Simulation summary

KBi(CO₃)₂ (C2/c) was studied in HSE06, where its calculated direct gap Eg^dir equals 5.96 eV, its calculated energy gap including spin-orbit interaction equals 4.81 eV, its density equals 4.27 g/cm^3 and its energy relative to competing phases equals -17 meV per atom.
Within r2SCAN, Ti₂InC MAX phase is found to have a net spin moment of 0.00 Bohr magnetons per atom.